Nb₂MoSe₆ [C2/m]; HSE06+D3(BJ); formation energy: -0.82 eV per atom